Calculated properties

Formula & System & Functional & Remark & H–Y nearest-neighbour bond length for charge -2 [Å] & Distance of the H atom from the lattice site, charge -2 [Å] & H–Y nearest-neighbour bond length for charge -3 [Å] & Distance of the H atom from the lattice site, charge -3 [Å] \\
\hline
rhombohedral YOF & H$_{\mathrm{O}}$ center & hybrid DFT (HSE06) & this charge state isn't settled & 2.22 & 1.80 & 2.21 & 1.79 \\